DFT results

Compound & System & Theory & Remark & Result \\
\hline
initially bare Si(111), with adatoms and rest atoms (2×2), after adsorbing 15.6 F per nm² & reaction 1/2 F2(g) → F(surface), 1.53 nm² cell & RPBE//r2SCAN+rVV10 & r2SCAN+rVV10 missed its lab check on metals; a rebuilt layer, which a real surface needn't reach & mean reaction energy (from zero up to this coverage) -3.99 eV; mean reaction energy (from 11.7 per nm² up to this coverage) -3.37 eV \\
initially bare tetragonal SrTiO3(001), SrO-ended, after replacing 14.9 O per nm² by S & reaction O(surface) + 1/2 S2(g) → S(surface) + 1/2 O2(g), periodic surface cell, 1.21 nm² in area & RPBE//r2SCAN+rVV10 & not checked against measurements; a rebuilt layer, which a real surface needn't reach; the slab may be too thin & mean reaction energy (from zero up to this coverage) 1.83 eV \\
β-Si3N4(10-10) with 4.5 NH2 and 4.5 NH per nm², after adsorbing 0.8 HF per nm² & reaction HF(g) → HF(surface, split or whole), 1.32 nm² cell & rev-vdW-DF2//r2SCAN+rVV10 & not checked against measurements & mean reaction energy (from zero up to this coverage) -1.50 eV \\
Ge(111), with one Cl on each top Ge atom, after adsorbing 14.4 O per nm² & reaction H2O(g) → O(surface) + H2(g), 1.25 nm² cell & RPBE//r2SCAN+rVV10 & r2SCAN+rVV10 missed its lab check on metals; a rebuilt layer, which a real surface needn't reach & mean reaction energy (from zero up to this coverage) 0.43 eV \\
Ag(100) + 12.0 O/nm² (adsorbed on the bare surface) & reaction H2O(g) → O(surface) + H2(g), periodic surface cell, 1.33 nm² in area & RPBE//r2SCAN+rVV10 & r2SCAN+rVV10 missed its lab check; a rebuilt layer, which a real surface needn't reach & mean reaction energy (from zero up to this coverage) 2.31 eV \\
I-covered 4H-SiC(11-20) (bare starting surface, 7.5 I nm⁻²) & reaction HI(g) → I(surface) + 1/2 H2(g), periodic surface cell, 1.07 nm² in area & RPBE//r2SCAN+rVV10 & r2SCAN+rVV10 missed its lab check on metals & mean reaction energy (from zero up to this coverage) -0.47 eV \\
initially bare monoclinic WO3(001), after replacing 3.7 O per nm² by 2 Cl each & reaction O(surface) + Cl2(g) → 2 Cl(surface) + 1/2 O2(g), 1.08 nm² cell & r2SCAN+rVV10 & not checked against measurements & mean reaction energy (from zero up to this coverage) -0.18 eV \\
Ta(110) + 1.1 O/nm² (adsorbed on the bare surface) & reaction H2O(g) → O(surface) + H2(g), periodic surface cell, 0.92 nm² in area & r2SCAN+rVV10 & this method missed its lab check & mean reaction energy (from zero up to this coverage) -2.86 eV \\
Mo(211) + 12.4 S/nm² (adsorbed on the bare surface) & reaction 1/2 S2(g) → S(surface), periodic surface cell, 0.97 nm² in area & r2SCAN+rVV10 & this method missed its lab check; a rebuilt layer, which a real surface needn't reach; r2SCAN+rVV10's magnetism here may be an artefact & mean reaction energy (from zero up to this coverage) -2.94 eV; mean reaction energy (from 8.3 per nm² up to this coverage) -1.84 eV \\
GaN(10-10) surface carrying 18.3 adsorbed hydrogen atoms per nm², with no adsorbates beforehand & reaction 1/2 H2(g) → H(surface), periodic surface cell, 0.99 nm² in area & RPBE//r2SCAN+rVV10 & not checked against measurements; a rebuilt layer, which a real surface needn't reach & mean reaction energy (from zero up to this coverage) -0.44 eV; mean reaction energy (from 12.2 per nm² up to this coverage) 0.21 eV \\
Ru(10-10) + 1.1 F/nm² (adsorbed on the bare surface) & reaction F(g) → F(surface), periodic surface cell, 0.92 nm² in area & RPBE//r2SCAN+rVV10 & r2SCAN+rVV10 missed its lab check; r2SCAN+rVV10's magnetism here may be an artefact & mean reaction energy (from zero up to this coverage) -4.05 eV \\
rearranged fluorinated wurtzite-type ZnO(10-10) with surface F, after 2-for-1 replacement of oxygen by fluorine (4.5 O replaced per nm²) & reaction O(surface) + 2 HF(g) → 2 F(surface) + H2O(g), periodic surface cell, 1.34 nm² in area & r2SCAN+rVV10 & not checked against measurements; a rebuilt layer, which a real surface needn't reach & mean reaction energy (from zero up to this coverage) -1.30 eV \\
InP(110) surface carrying 10.9 adsorbed iodine atoms per nm², with no adsorbates beforehand & reaction HI(g) → I(surface) + 1/2 H2(g), periodic surface cell, 1.47 nm² in area & r2SCAN+rVV10 & this method missed its lab check on metals; a rebuilt layer, which a real surface needn't reach & mean reaction energy (from zero up to this coverage) -1.00 eV \\
clean (110) surface of rutile-phase GeO2 following HF adsorption to a coverage of 0.9 molecules/nm² & reaction HF(g) → HF(surface, split or whole), periodic surface cell, 1.07 nm² in area & (RPA+rSE)@PBEsol//r2SCAN+rVV10 & not checked against measurements; sensitive to the slab's thickness & mean reaction energy (from zero up to this coverage) -1.75 eV \\
clean Si0.5Ge0.5(100)-p(2×2) with asymmetric dimers after uptake of 19.6 O/nm² & reaction H2O(g) → O(surface) + H2(g), periodic surface cell, 1.23 nm² in area & RPBE//r2SCAN+rVV10 & r2SCAN+rVV10 missed its lab check on metals; a rebuilt layer, which a real surface needn't reach; one random arrangement of the alloy & mean reaction energy (from zero up to this coverage) -1.09 eV \\
GaAs(110) surface carrying 5.9 adsorbed fluorine atoms per nm², with no adsorbates beforehand & reaction 1/2 F2(g) → F(surface), periodic surface cell, 1.35 nm² in area & r2SCAN+rVV10 & this method missed its lab check on metals; a rebuilt layer, which a real surface needn't reach & mean reaction energy (from zero up to this coverage) -3.61 eV; mean reaction energy (from 4.4 per nm² up to this coverage) -3.84 eV \\
rearranged form of amorphous SiO2 with free OH, after adsorbing 2.8 HCl per nm² & reaction HCl(g) → HCl(surface, split or whole), 1.45 nm² cell & rev-vdW-DF2//r2SCAN+rVV10 & not checked against measurements; a rebuilt layer, which a real surface needn't reach; its edge-sharing tetrahedra may be unusually reactive; one patch of a glass that a learned potential made & mean reaction energy (from zero up to this coverage) -1.18 eV; mean reaction energy (from 1.4 per nm² up to this coverage) -0.62 eV \\
(001) face of fluorinated anatase TiO2 with terminal F at 4.7 nm⁻² and a HF coverage of 1.6 nm⁻² & reaction HF(g) → HF(surface, split or whole), periodic surface cell, 1.28 nm² in area & rev-vdW-DF2//r2SCAN+rVV10 & not checked against measurements; a rebuilt layer, which a real surface needn't reach & mean reaction energy (from zero up to this coverage) -1.11 eV; mean reaction energy (from 0.8 per nm² up to this coverage) -1.33 eV \\
Rh(100) + 27.9 F/nm² (adsorbed on the bare surface) & reaction HF(g) → F(surface) + 1/2 H2(g), periodic surface cell, 1.15 nm² in area & RPBE//r2SCAN+rVV10 & r2SCAN+rVV10 missed its lab check; a rebuilt layer, which a real surface needn't reach; its electronic state is in doubt; r2SCAN+rVV10's magnetism here may be an artefact & mean reaction energy (from zero up to this coverage) 0.82 eV \\
rearranged configuration of the OH-covered amorphous Al2O3 surface after exchange of 1.8 OH groups per nm² for F & reaction OH(surface) + HF(g) → F(surface) + H2O(g), periodic surface cell, 1.11 nm² in area & rev-vdW-DF2//r2SCAN+rVV10 & not checked against measurements; a lower structure may exist; one patch of a glass that a learned potential made & mean reaction energy (from 0.9 per nm² up to this coverage) -0.34 eV \\
W(110) + 10.6 I/nm² (adsorbed on the bare surface) & reaction 1/2 I2(g) → I(surface), periodic surface cell, 0.85 nm² in area & r2SCAN+rVV10 & this method missed its lab check; a rebuilt layer, which a real surface needn't reach & mean reaction energy (from zero up to this coverage) -1.46 eV; mean reaction energy (from 7.1 per nm² up to this coverage) 0.23 eV \\
diamond(100)-(2×1), with one H on each dimer atom, after adsorbing 7.9 O per nm² & reaction 1/2 O2(g) → O(surface), periodic surface cell, 1.01 nm² in area & r2SCAN+rVV10 & this method missed its lab check on metals & mean reaction energy (from zero up to this coverage) -1.87 eV; mean reaction energy (from 2.0 per nm² up to this coverage) -1.90 eV \\
initially bare Ir(111), after adsorbing 11.8 H per nm² & reaction H(g) → H(surface), 0.76 nm² cell & rev-vdW-DF2//r2SCAN+rVV10 & r2SCAN+rVV10 missed its lab check & mean reaction energy (from zero up to this coverage) -2.89 eV \\
restructured C54 TiSi2(001) with 0.6 I nm⁻² adsorbed on the initially bare surface & reaction I(g) → I(surface), periodic surface cell, 1.57 nm² in area & RPBE//r2SCAN+rVV10 & not checked against measurements & mean reaction energy (from zero up to this coverage) -2.39 eV \\
AlN(10-10) passivated by one NH2 on each outermost Al and one H on each outermost N, after replacing 4.3 NH2 per nm² by Br & reaction NH2(surface) + HBr(g) → Br(surface) + NH3(g), periodic surface cell, 0.93 nm² in area & (RPA+rSE)@PBEsol//r2SCAN+rVV10 & not checked against measurements & mean reaction energy (from zero up to this coverage) -0.86 eV \\
O/CoSi2(111) (Si-Co-Si trilayer termination) at 12.8 O nm⁻², from the clean surface & reaction H2O(g) → O(surface) + H2(g), periodic surface cell, 1.10 nm² in area & RPBE//r2SCAN+rVV10 & not checked against measurements; a rebuilt layer, which a real surface needn't reach & mean reaction energy (from zero up to this coverage) -1.16 eV \\
rearranged form of fluorinated hexagonal La2O3(0001), with F, after replacing 3.3 O per nm² by 2 F each & reaction O(surface) + F2(g) → 2 F(surface) + 1/2 O2(g), 1.20 nm² cell & r2SCAN+rVV10 & not checked against measurements; a rebuilt layer, which a real surface needn't reach; the slab may be too thin & mean reaction energy (from zero up to this coverage) -5.58 eV \\
fluorinated (111) surface of bixbyite Y2O3 with 3.1 bridging F atoms per nm², following adsorption of 1.0 HF per nm² & reaction HF(g) → HF(surface, split or whole), periodic surface cell, 1.94 nm² in area & RPBE//r2SCAN+rVV10 & not checked against measurements & mean reaction energy (from zero up to this coverage) -1.72 eV; mean reaction energy (from 0.5 per nm² up to this coverage) -1.96 eV \\
initially bare RuAl(110), after adsorbing 12.0 N per nm² & reaction 1/2 N2(g) → N(surface), 1.00 nm² cell & rev-vdW-DF2//r2SCAN+rVV10 & r2SCAN+rVV10 missed its lab check; a rebuilt layer, which a real surface needn't reach; r2SCAN+rVV10's magnetism here may be an artefact & mean reaction energy (from 8.0 per nm² up to this coverage) -0.54 eV \\
ZrN(100) surface carrying 19.1 adsorbed sulfur atoms per nm², with no adsorbates beforehand & reaction 1/2 S2(g) → S(surface), periodic surface cell, 0.84 nm² in area & rev-vdW-DF2//r2SCAN+rVV10 & not checked against measurements; a rebuilt layer, which a real surface needn't reach; the slab may be too thin & mean reaction energy (from zero up to this coverage) -1.26 eV; mean reaction energy (from 14.3 per nm² up to this coverage) -0.54 eV \\
TiN(100) surface carrying 2.8 adsorbed iodine atoms per nm², with no adsorbates beforehand & reaction I(g) → I(surface), periodic surface cell, 0.71 nm² in area & rev-vdW-DF2//r2SCAN+rVV10 & not checked against measurements & mean reaction energy (from zero up to this coverage) -2.79 eV \\
initially bare α-MoO3(010), after adsorbing 1.5 HCl per nm² & reaction HCl(g) → HCl(surface, split or whole), 1.29 nm² cell & RPBE//r2SCAN+rVV10 & not checked against measurements; the slab may be too thin & mean reaction energy (from zero up to this coverage) 0.12 eV; mean reaction energy (from 0.8 per nm² up to this coverage) 0.11 eV \\